The band of the Hf-O stretch of OH bonded to Hf (mixed with the motion of the slab's own bonds; the highest in wavenumber of 3 such; one mode per cell) at the reacting site before the step Hf-O-H* + GaMe3 → Hf-O-GaMe2* + CH4 (earlier: HfCl4 binds at O-H and loses Cl as HCl, then H2O replaces the grafted group's Cl with OH, releasing HCl (three times)) on α-cristobalite SiO2(101) with 4.9 single silanols per nm² (1.6 nm² cell) was studied in r2SCAN+rVV10, where its average length of the stretching bonds equals 1.916 Å and its Cartesian IFC between the bonded atoms in the bond direction equals 25.1 eV/Å².